Calculated properties

With LC-ωPBE-D3(BJ)/SMD//B3LYP-D4, we obtain for the wet-etch step in which HF cleaves the Si-O bond of Si(CH2CH2CF3)(OH)2-OSiH3, a cluster representing a low-κ film or a silane monolayer, in aqueous solution (3 extra explicit H2O, [etchant] = 1 M, associative pathway) (remark: this method missed its lab check) a free energy of the pre-reaction complex with respect to the isolated reactants at 25 °C of 23.0 kJ mol⁻¹, a ΔG‡(TS1) vs. separated reactants (Si–F formation + H transfer, 25 °C) of 66.8 kJ mol⁻¹, a ΔG for forming the first intermediate, an adduct, from the separate reactants at 25 °C of 60.3 kJ mol⁻¹, a G_rel of intermediate 2 (adduct, 25 °C, reference: reactants at infinite separation) of 52.9 kJ mol⁻¹ and a G(product complex) − G(separated reactants) at 25 °C of 18.6 kJ mol⁻¹.
Calculations on the aqueous cleavage of the Si-H bond of Si-H on the dimer of a nine-atom cage cut from Si(100) and capped with H (a cluster model of silicon) by HF2⁻ with NH4⁺ (3 further explicit waters, etchant at 1 mol/L, its parts already together, associative path) with ωB97M-V/C-PCM//B3LYP-D4 (remark: this method missed its lab check) yield a free energy of the pre-reaction complex with respect to the isolated reactants at 25 °C of 35.8 kJ mol⁻¹, a free energy of the adduct intermediate relative to the isolated reactants at 25 °C of 71.9 kJ mol⁻¹, a relative Gibbs energy of TS2 (Si-H cleavage and H transfer, 25 °C, separated reactants = 0) of 121.8 kJ mol⁻¹ and a G(product complex) − G(separated reactants) at 25 °C of 5.3 kJ mol⁻¹.
Calculations on wet-chemical cleavage of Si(OSiH3)(SiH3)2-H at the Si-H bond by OH⁻ together with N(CH3)4⁺ in aqueous medium, as a model of native oxide on Si (with 3 extra water molecules treated explicitly, 1 mol L⁻¹ preassembled etchant, via an associative pathway) with LC-ωPBE-D3(BJ)/SMD//B3LYP-D4 (remark: this method missed its lab check) yield a free energy of the pre-reaction complex with respect to the isolated reactants at 25 °C of 25.4 kJ mol⁻¹, a ΔG‡(TS1) vs. separated reactants (Si–O formation + H transfer, 25 °C) of 28.8 kJ mol⁻¹, a ΔG for forming the first intermediate, an adduct, from the separate reactants at 25 °C of 3.4 kJ mol⁻¹, a Gibbs free energy of the second intermediate (bond cleaved, new group on the central atom) relative to the separated reactants at 25 °C of 23.1 kJ mol⁻¹ and a G(product complex) − G(separated reactants) at 25 °C of -85.1 kJ mol⁻¹.
With ωB97M-V/SMD//B3LYP-D4, we obtain for HF2⁻-induced splitting of SiF3-NHSi(CH3)3 (SiCN model cluster) at its Si–N bond under aqueous conditions (3 extra explicit H2O, [etchant] = 1 M, associative pathway) (remark: this method missed its lab check) a free energy of the pre-reaction complex with respect to the isolated reactants at 25 °C of 31.7 kJ mol⁻¹, a ΔG for forming the first intermediate, an adduct, from the separate reactants at 25 °C of -12.9 kJ mol⁻¹, a free energy of the second transition state (2 hydrogen transfers) with respect to the isolated reactants at 25 °C of 7.2 kJ mol⁻¹, a G_rel of intermediate 2 (adduct, 25 °C, reference: reactants at infinite separation) of -16.1 kJ mol⁻¹, a G(TS3, Si-O forming) − G(separated reactants) at 25 °C of -14.2 kJ mol⁻¹ and a relative Gibbs energy of intermediate 3 (adduct, 25 °C, separated reactants = 0) of -47.5 kJ mol⁻¹.
Calculations on the aqueous cleavage of the Ti-O bond of TiF3-OSi(OH)3 (a cluster model of a silicate of Ti) by water (3 further explicit waters, in pure water, hydrolysis) with PBE0-D3(BJ)/SMD//B3LYP-D4 (remark: this method missed its lab check; includes the metal's uptake of water; the metal may hold too few waters; forms with a further bridge, which can be much lower, were left out) yield a free energy of the pre-reaction complex with respect to the isolated reactants at 25 °C of -37.5 kJ mol⁻¹ and a G(product complex) − G(separated reactants) at 25 °C of -15.0 kJ mol⁻¹.
Calculations on the aqueous cleavage of the Ge-O bond of Ge(GeH3)3-OGeH3 (a cluster model of germanium's native oxide) by H2O2 (keeping its O-O bond) (3 further explicit waters, etchant at 1 mol/L, direct path with no adduct) with LC-ωPBE-D3(BJ)/SMD//B3LYP-D4 (remark: this method missed its lab check) yield a free energy of the pre-reaction complex with respect to the isolated reactants at 25 °C of 16.6 kJ mol⁻¹ and a G(product complex) − G(separated reactants) at 25 °C of 27.4 kJ mol⁻¹.
With ωB97M-V/SMD//B3LYP-D4, we obtain for the aqueous cleavage of the Ge-O bond of Ge(GeH3)2(OH)-OGeH3 (a cluster model of germanium's native oxide) by HF with H3O⁺ (reactants plus 3 explicit H2O, preformed etchant complex conc. 1 M, direct non-adduct route) (remark: this method missed its lab check) a free energy of the pre-reaction complex with respect to the isolated reactants at 25 °C of 6.0 kJ mol⁻¹, a ΔG(25 °C) for separated reactants → TS (Ge–O cleavage with Ge–F formation and 3 H transfers) of 14.3 kJ mol⁻¹ and a G(product complex) − G(separated reactants) at 25 °C of -10.0 kJ mol⁻¹.
Calculations on the wet-etch step in which H3PO4 in water breaks the Si-O bond of the SiO2 cluster model SiF3-OSiF3 (3 extra explicit H2O, [etchant] = 1 M, associative pathway) with ωB97M-V/C-PCM//B3LYP-D4 (remark: this method missed its lab check) yield a free energy of the pre-reaction complex with respect to the isolated reactants at 25 °C of 15.2 kJ mol⁻¹, a ΔG‡(TS1) vs. separated reactants (Si–O formation + H transfer, 25 °C) of 18.1 kJ mol⁻¹, a ΔG for forming the first intermediate, an adduct, from the separate reactants at 25 °C of 11.8 kJ mol⁻¹, a free energy of the second transition state (formation of the Si–O bond) relative to the isolated reactants at 25 °C of 26.6 kJ mol⁻¹, a G_rel of intermediate 2 (adduct, 25 °C, reference: reactants at infinite separation) of 0.9 kJ mol⁻¹ and a free-energy change from the separated reactants to the third transition state at 25 °C (breaking of the Si-O bond and transfer of 2 H) of 36.5 kJ mol⁻¹.
With DLPNO-CCSD(T)/CBS//B3LYP-D4 plus ωB97M-V/SMD solvation, we obtain for HF attack on the Si-O bond of the cluster Si(OH)3-OC2H5 representing deposited SiO2, aqueous phase (3 extra explicit H2O, [etchant] = 1 M, associative pathway) (remark: this method missed its lab check) a free energy of the pre-reaction complex with respect to the isolated reactants at 25 °C of 19.1 kJ mol⁻¹, a ΔG‡(TS1) vs. separated reactants (Si–F formation, 25 °C) of 73.8 kJ mol⁻¹, a ΔG for forming the first intermediate, an adduct, from the separate reactants at 25 °C of 56.4 kJ mol⁻¹, a G_rel of intermediate 2 (adduct, 25 °C, reference: reactants at infinite separation) of 18.7 kJ mol⁻¹, a Gibbs free energy of TS3 (Si-O bond cleavage) relative to the separated reactants at 25 °C of 22.2 kJ mol⁻¹ and a G(product complex) − G(separated reactants) at 25 °C of -8.9 kJ mol⁻¹.
Calculations on the aqueous cleavage of the B-O bond of [BF3-OSiH3]⁻ (a cluster model of borosilicate glass) by acid hydrolysis with H3O⁺ (direct mechanism with no adduct intermediate, 3 additional explicit waters, etchant concentration 1 mol/L) with PBE0-D3(BJ)/SMD//B3LYP-D4 (remark: this method missed its lab check) yield a free energy of the pre-reaction complex with respect to the isolated reactants at 25 °C of 14.7 kJ mol⁻¹, a transition-state Gibbs energy measured from the separated reactants, for formation of one B-O bond, breaking of another and transfer of H, 25 °C of 108.8 kJ mol⁻¹ and a G(product complex) − G(separated reactants) at 25 °C of 21.1 kJ mol⁻¹.
With r2SCAN-D4/SMD//B3LYP-D4, we obtain for Si–Ge oxidation by H2SO5(aq) in SiGe modeled as the SiH3-GeH3 cluster (one-step oxidation mechanism, with 3 additional explicit waters, etchant as a preformed complex at 1 M) (remark: this method missed its lab check) a free energy of the pre-reaction complex with respect to the isolated reactants at 25 °C of 29.2 kJ mol⁻¹, a Gibbs energy of the transition state relative to the separated reactants (Si-O forms, Ge-O forms, Si-Ge breaks, O-O breaks and 2 H transfers, 25 °C) of 90.5 kJ mol⁻¹ and a G(product complex) − G(separated reactants) at 25 °C of -407.6 kJ mol⁻¹.
With PBE0-D3(BJ)/SMD//B3LYP-D4, we obtain for the aqueous cleavage of the Ge-O bond of Ge(OH)-OGeOH (a cluster model of GeO) by acid hydrolysis with H3O⁺ (3 further explicit waters, etchant at 1 mol/L, associative path) (remark: this method missed its lab check) a free energy of the pre-reaction complex with respect to the isolated reactants at 25 °C of 16.2 kJ mol⁻¹, a ΔG‡(TS1) vs. separated reactants (Ge–O formation, 25 °C) of 22.7 kJ mol⁻¹, a ΔG for forming the first intermediate, an adduct, from the separate reactants at 25 °C of -7.3 kJ mol⁻¹, a free energy of the hydrogen-transfer transition state TS2 with respect to the isolated reactants at 25 °C of 0.8 kJ mol⁻¹, a G_rel of intermediate 2 (adduct, 25 °C, reference: reactants at infinite separation) of -10.7 kJ mol⁻¹ and a relative Gibbs energy of intermediate 3 (adduct, 25 °C, separated reactants = 0) of 16.3 kJ mol⁻¹.
With LC-ωPBE-D3(BJ)/SMD//B3LYP-D4, we obtain for the aqueous cleavage of the Si-N bond of Si(SiH3)2(NH2)-NHSiH3 (a cluster model of silicon-rich nitride) by water (helped by H3PO4) (3 further explicit waters, etchant at 1 mol/L, associative path) (remark: this method missed its lab check) a free energy of the pre-reaction complex with respect to the isolated reactants at 25 °C of -6.3 kJ mol⁻¹, a ΔG for forming the first intermediate, an adduct, from the separate reactants at 25 °C of -16.1 kJ mol⁻¹, a free energy of the hydrogen-transfer transition state TS2 with respect to the isolated reactants at 25 °C of -5.5 kJ mol⁻¹, a G_rel of intermediate 2 (adduct, 25 °C, reference: reactants at infinite separation) of -34.1 kJ mol⁻¹, a G(TS3, Si-O forming) − G(separated reactants) at 25 °C of 3.4 kJ mol⁻¹ and a relative Gibbs energy of intermediate 3 (adduct, 25 °C, separated reactants = 0) of -2.8 kJ mol⁻¹.
With ωB97M-V/C-PCM//B3LYP-D4, we obtain for Si–N bond cleavage in the silicon nitride cluster model Si(NH2)(OH)2-NH2 by HF with HCl in aqueous solution (with 3 extra water molecules treated explicitly, 1 mol L⁻¹ preassembled etchant, via an associative pathway) (remark: this method missed its lab check) a free energy of the pre-reaction complex with respect to the isolated reactants at 25 °C of -44.0 kJ mol⁻¹, a ΔG‡(TS1) vs. separated reactants (Si–F formation + H transfer, 25 °C) of -19.9 kJ mol⁻¹, a ΔG for forming the first intermediate, an adduct, from the separate reactants at 25 °C of -62.6 kJ mol⁻¹, a free energy of the second transition state (2 hydrogen transfers) with respect to the isolated reactants at 25 °C of -55.4 kJ mol⁻¹, a G_rel of intermediate 2 (adduct, 25 °C, reference: reactants at infinite separation) of -61.8 kJ mol⁻¹ and a relative free energy of TS3 (3 H transfers, 25 °C, isolated reactants = 0) of -55.3 kJ mol⁻¹.
Calculations on the aqueous reaction of water with the SiO2 model cluster Si(OH)3-OSi(OH)3 that breaks the Si–O bond (pure water, 6 explicit water molecules added, via the associative pathway) with LC-ωPBE-D3(BJ)/SMD//B3LYP-D4 (remark: this method missed its lab check) yield a free energy of the pre-reaction complex with respect to the isolated reactants at 25 °C of -10.5 kJ mol⁻¹, a ΔG for forming the first intermediate, an adduct, from the separate reactants at 25 °C of 41.0 kJ mol⁻¹, a G_rel of intermediate 2 (adduct, 25 °C, reference: reactants at infinite separation) of 64.6 kJ mol⁻¹, a relative Gibbs energy of intermediate 3 (adduct, 25 °C, separated reactants = 0) of 61.0 kJ mol⁻¹ and a G(product complex) − G(separated reactants) at 25 °C of 12.4 kJ mol⁻¹.
With PBE0-D3(BJ)/SMD//B3LYP-D4, we obtain for the Si-H bond of Si(OSiH3)2(SiH3)-H, a model cluster for native silicon oxide, oxidized by aqueous H2SO5 (multi-step oxidation pathway, 3 extra explicit waters, 1 mol L⁻¹ pre-associated etchant) (remark: this method missed its lab check) a free energy of the pre-reaction complex with respect to the isolated reactants at 25 °C of 28.1 kJ mol⁻¹, a ΔG_TS1 vs. isolated reactants (Si–O bond making plus 3 H transfers, T = 25 °C) of 86.8 kJ mol⁻¹, a Gibbs energy of TS II relative to the separated reactants, H–O bond formation, Si–H bond cleavage, O–O bond cleavage and 3 H transfers, 25 °C of 101.6 kJ mol⁻¹ and a G(product complex) − G(separated reactants) at 25 °C of -440.0 kJ mol⁻¹.
Calculations on the aqueous oxidation of the Si-As bond of SiF3-AsH2 (a cluster model of arsenic-doped silicon) by HO2⁻ (1 M etchant, +3 explicit H2O, multi-step oxidation) with ωB97M-V/SMD//B3LYP-D4 (remark: this method missed its lab check) yield a free energy of the pre-reaction complex with respect to the isolated reactants at 25 °C of 23.5 kJ mol⁻¹, a free energy of the adduct intermediate relative to the isolated reactants at 25 °C of -50.1 kJ mol⁻¹, a Gibbs free energy of TS2 (As–O bond formation, Si–As and O–O bond cleavage, H transfer) relative to the separated reactants at 25 °C of -2.6 kJ mol⁻¹ and a G(product complex) − G(separated reactants) at 25 °C of -452.1 kJ mol⁻¹.
With PBE0-D3(BJ)/SMD//B3LYP-D4, we obtain for the aqueous cleavage of the Si-O bond of Si(OH)3-OSi(NH2)3 (a cluster model of silicon oxynitride) by F⁻ (3 further explicit waters, etchant at 1 mol/L, associative path) (remark: this method missed its lab check) a free energy of the pre-reaction complex with respect to the isolated reactants at 25 °C of 7.7 kJ mol⁻¹, a ΔG‡(TS1) vs. separated reactants (Si–F formation, 25 °C) of 49.4 kJ mol⁻¹, a free energy of the adduct intermediate relative to the isolated reactants at 25 °C of 34.6 kJ mol⁻¹, a Gibbs free energy of TS2 (Si–O bond cleavage) relative to the separated reactants at 25 °C of 58.3 kJ mol⁻¹ and a G(product complex) − G(separated reactants) at 25 °C of 22.8 kJ mol⁻¹.
Calculations on the corner-site Si(OH)-Si bond of a Si10 cluster model of H-terminated Si(111), oxidized in water by a H2O2 + HCl mixture (multi-step oxidation pathway, 3 extra explicit waters, 1 mol L⁻¹ pre-associated etchant) with PBE0-D3(BJ)/SMD//B3LYP-D4 (remark: this method missed its lab check) yield a free energy of the pre-reaction complex with respect to the isolated reactants at 25 °C of 16.1 kJ mol⁻¹, a ΔG‡(TS1) vs. separated reactants (Si–O formation + H transfer, 25 °C) of 90.0 kJ mol⁻¹, a free energy of the adduct intermediate relative to the isolated reactants at 25 °C of 83.9 kJ mol⁻¹, a G(TS2) − G(separated reactants) for Si–O bond making, Si–Si and O–O bond breaking and H transfer at 25 °C of 102.3 kJ mol⁻¹ and a G(product complex) − G(separated reactants) at 25 °C of -468.6 kJ mol⁻¹.
With ωB97M-V/C-PCM//B3LYP-D4, we obtain for the aqueous reaction of water with the SiGe model cluster Si(GeH3)3-OH that breaks the Si–O bond (pure water, 3 explicit water molecules added, via the associative pathway) (remark: this method missed its lab check) a free energy of the pre-reaction complex with respect to the isolated reactants at 25 °C of 19.8 kJ mol⁻¹, a free energy of the adduct intermediate relative to the isolated reactants at 25 °C of 87.7 kJ mol⁻¹ and a G(product complex) − G(separated reactants) at 25 °C of 17.9 kJ mol⁻¹.
With ωB97M-V/SMD//B3LYP-D4, we obtain for the H3O⁺-assisted aqueous reaction of HF with the low-k SiOCH model cluster Si(OH)F2-CH3 that breaks the Si–C bond (with 3 extra water molecules treated explicitly, 1 mol L⁻¹ preassembled etchant, via an associative pathway) (remark: this method missed its lab check) a free energy of the pre-reaction complex with respect to the isolated reactants at 25 °C of 25.9 kJ mol⁻¹, a ΔG‡(TS1) vs. separated reactants (Si–F formation + H transfer, 25 °C) of 49.1 kJ mol⁻¹, a free energy of the adduct intermediate relative to the isolated reactants at 25 °C of 42.6 kJ mol⁻¹, a relative free energy of the second TS (reference: separated reactants), Si–O bond forming and Si–C bond breaking with transfer of H, 25 °C of 149.6 kJ mol⁻¹ and a G(product complex) − G(separated reactants) at 25 °C of -62.3 kJ mol⁻¹.
With ωB97M-V/SMD//B3LYP-D4, we obtain for the aqueous reaction of OH⁻ and N(CH3)4⁺ with Si(NHSiH3)2(NH2)-NHSiH3 (a model cluster for Si3N4) that breaks the Si–N bond (with 3 extra water molecules treated explicitly, 1 mol L⁻¹ preassembled etchant, via an associative pathway) (remark: this method missed its lab check) a free energy of the pre-reaction complex with respect to the isolated reactants at 25 °C of 24.1 kJ mol⁻¹, a ΔG‡(TS1) vs. separated reactants (Si–O formation, 25 °C) of 45.0 kJ mol⁻¹, a ΔG for forming the first intermediate, an adduct, from the separate reactants at 25 °C of 22.5 kJ mol⁻¹, a free energy of the hydrogen-transfer transition state TS2 with respect to the isolated reactants at 25 °C of 41.8 kJ mol⁻¹, a G_rel of intermediate 2 (adduct, 25 °C, reference: reactants at infinite separation) of 40.0 kJ mol⁻¹ and a G(product complex) − G(separated reactants) at 25 °C of -33.2 kJ mol⁻¹.
Calculations on the aqueous cleavage of the Si-N bond of Si(NH2)3-N(SiH3)2 (a cluster model of silicon nitride) by water (helped by acetic acid) (3 further explicit waters, etchant at 1 mol/L, associative path) with ωB97M-V/C-PCM//B3LYP-D4 (remark: this method missed its lab check) yield a free energy of the pre-reaction complex with respect to the isolated reactants at 25 °C of 18.3 kJ mol⁻¹, a ΔG for forming the first intermediate, an adduct, from the separate reactants at 25 °C of 24.7 kJ mol⁻¹, a G_rel of intermediate 2 (adduct, 25 °C, reference: reactants at infinite separation) of 8.6 kJ mol⁻¹, a relative Gibbs energy of the third transition state (hydrogen transfer, 25 °C, separated reactants = 0) of 26.0 kJ mol⁻¹, a relative Gibbs energy of intermediate 3 (adduct, 25 °C, separated reactants = 0) of 21.9 kJ mol⁻¹ and a G_rel of the 4th TS (Si–N bond-breaking step, 25 °C, separated reactants as reference) of 18.3 kJ mol⁻¹.
Calculations on the aqueous cleavage of the Ge-H bond of Ge(SiH3)3-H (a cluster model of SiGe) by water (helped by NH3) (3 further explicit waters, etchant at 1 mol/L, direct path with no adduct) with ωB97M-V/C-PCM//B3LYP-D4 (remark: this method missed its lab check) yield a free energy of the pre-reaction complex with respect to the isolated reactants at 25 °C of 35.2 kJ mol⁻¹, a Gibbs free energy of activation for Ge–O bond formation, Ge–H bond cleavage and H transfer at 25 °C relative to the separated reactants of 155.7 kJ mol⁻¹ and a G(product complex) − G(separated reactants) at 25 °C of 39.3 kJ mol⁻¹.
Calculations on the aqueous cleavage of the Si-O bond of Si(NH2)(OH)2-OSiH3 (a cluster model of silicon oxynitride) by HO2⁻ (keeping its O-O bond) (3 extra explicit H2O, [etchant] = 1 M, associative pathway) with ωB97M-V/SMD//B3LYP-D4 (remark: this method missed its lab check) yield a free energy of the pre-reaction complex with respect to the isolated reactants at 25 °C of -4.8 kJ mol⁻¹, a ΔG‡(TS1) vs. separated reactants (Si–O formation + H transfer, 25 °C) of 40.0 kJ mol⁻¹, a ΔG for forming the first intermediate, an adduct, from the separate reactants at 25 °C of 6.0 kJ mol⁻¹, a free energy of the hydrogen-transfer transition state TS2 with respect to the isolated reactants at 25 °C of 20.8 kJ mol⁻¹, a G_rel of intermediate 2 (adduct, 25 °C, reference: reactants at infinite separation) of -2.4 kJ mol⁻¹ and a G(TS3, Si-O forming) − G(separated reactants) at 25 °C of 30.3 kJ mol⁻¹.
With r2SCAN-D4/SMD//B3LYP-D4, we obtain for the aqueous cleavage of the Si-O bond of Si(CH=CH2)(CH3)2-OSiH3 (a cluster model of a silylated oxide or low-k film) by acid hydrolysis with H3O⁺ (direct mechanism with no adduct intermediate, 3 additional explicit waters, etchant concentration 1 mol/L) (remark: this method missed its lab check; probably too high, as the hydronium must stay beside the bond) a free energy of the pre-reaction complex with respect to the isolated reactants at 25 °C of 30.5 kJ mol⁻¹, a transition-state Gibbs energy measured from the separated reactants, for formation of one Si-O bond, breaking of another and transfer of H, 25 °C of 97.7 kJ mol⁻¹ and a G(product complex) − G(separated reactants) at 25 °C of 41.6 kJ mol⁻¹.
With LC-ωPBE-D3(BJ)/SMD//B3LYP-D4, we obtain for the [BF3-OSiH3]⁻ B-O bond cleaved by water in aqueous solution (cluster model of borosilicate glass) (neat H₂O, direct path not via an adduct, 3 added explicit H₂O) (remark: this method missed its lab check) a free energy of the pre-reaction complex with respect to the isolated reactants at 25 °C of 18.8 kJ mol⁻¹, a Gibbs energy of the transition state relative to the separated reactants (B-O forms and B-O breaks, 25 °C) of 171.0 kJ/mol and a G(product complex) − G(separated reactants) at 25 °C of 27.4 kJ mol⁻¹.
Calculations on the aqueous reaction of water with the MoO3 model cluster MoO2(OH)-OMoO2OH that breaks the Mo–O bond (without additional explicit water molecules, etchant 1 mol L⁻¹, hydrolysis route) with PBE0-D3(BJ)/SMD//B3LYP-D4 (remark: this method missed its lab check; includes the metal's uptake of water; the metal may hold too few waters; forms with a further bridge, which can be much lower, were left out) yield a free energy of the pre-reaction complex with respect to the isolated reactants at 25 °C of 0.2 kJ mol⁻¹, a ΔG_TS relative to the free reactants for Mo–O bond scission at 25 °C of 35.1 kJ mol⁻¹ and a G(product complex) − G(separated reactants) at 25 °C of 22.6 kJ mol⁻¹.
With LC-ωPBE-D3(BJ)/SMD//B3LYP-D4, we obtain for the reaction of HF2⁻(aq) with the low-k SiOCH model cluster Si(OH)3-CH3 that cleaves the Si–C bond (no added explicit water, 1 mol L⁻¹ etchant, associative reaction path) (remark: this method missed its lab check; with so few waters the separated reactants lie too high, so the etchant seems too reactive) a free energy of the pre-reaction complex with respect to the isolated reactants at 25 °C of -0.3 kJ mol⁻¹, a ΔG‡(TS1) vs. separated reactants (Si–F formation, 25 °C) of 62.2 kJ mol⁻¹, a free energy of the adduct intermediate relative to the isolated reactants at 25 °C of 35.6 kJ mol⁻¹, a Gibbs energy at 25 °C of the second transition state, where the Si–C bond is cleaved and hydrogen is transferred, referenced to infinitely separated reactants of 149.2 kJ mol⁻¹ and a G(product complex) − G(separated reactants) at 25 °C of -99.0 kJ mol⁻¹.
With PBE0-D3(BJ)/SMD//B3LYP-D4, we obtain for the aqueous oxidation of the Ge-Si bond of Ge(SiH3)3-SiH3 (a cluster model of SiGe) by H2O2 with F⁻ (3 further explicit waters, etchant at 1 mol/L, its parts already together, multistep oxidation) (remark: this method missed its lab check) a free energy of the pre-reaction complex with respect to the isolated reactants at 25 °C of 20.2 kJ mol⁻¹, a ΔG‡(TS1) vs. separated reactants (Si–F formation, 25 °C) of 54.5 kJ mol⁻¹, a Gibbs free energy of the intermediate (bond intact) relative to the separated reactants at 25 °C of 31.6 kJ mol⁻¹, a Gibbs energy of the second transition state relative to the separated reactants (Ge-O forms, Si-O forms, Ge-Si breaks and O-O breaks, 25 °C) of 84.8 kJ/mol and a G(product complex) − G(separated reactants) at 25 °C of -349.7 kJ mol⁻¹.
Calculations on cleavage of Ge-O in Ge(OH)F2-OSiH3 by aqueous H2O2, keeping the H2O2 O-O bond, cluster model of the SiGe oxide (3 extra explicit H2O, [etchant] = 1 M, associative pathway) with LC-ωPBE-D3(BJ)/SMD//B3LYP-D4 (remark: this method missed its lab check) yield a free energy of the pre-reaction complex with respect to the isolated reactants at 25 °C of 25.2 kJ mol⁻¹, a ΔG for forming the first intermediate, an adduct, from the separate reactants at 25 °C of 16.7 kJ mol⁻¹, a G_rel of intermediate 2 (adduct, 25 °C, reference: reactants at infinite separation) of 16.4 kJ mol⁻¹, a G(TS3, Ge-O forming) − G(separated reactants) at 25 °C of 34.3 kJ mol⁻¹, a relative Gibbs energy of intermediate 3 (adduct, 25 °C, separated reactants = 0) of 20.7 kJ mol⁻¹ and a ΔG_TS4 relative to the sum of the isolated reactants (H transfer, T = 25 °C) of 28.9 kJ mol⁻¹.
Calculations on the aqueous cleavage of the Si-O bond of SiH(GeH3)2-OH (a cluster model of SiGe) by HF (3 further explicit waters, etchant at 1 mol/L, associative path) with ωB97M-V/SMD//B3LYP-D4 (remark: this method missed its lab check) yield a free energy of the pre-reaction complex with respect to the isolated reactants at 25 °C of 18.1 kJ mol⁻¹, a ΔG_TS1 vs. isolated reactants (Si–F bond making plus 2 H transfers, T = 25 °C) of 54.9 kJ mol⁻¹, a free energy of the adduct intermediate relative to the isolated reactants at 25 °C of 52.2 kJ mol⁻¹, a Gibbs free energy of TS2 (Si–O bond cleavage with 2 H transfers) relative to the separated reactants at 25 °C of 57.5 kJ mol⁻¹ and a G(product complex) − G(separated reactants) at 25 °C of 8.6 kJ mol⁻¹.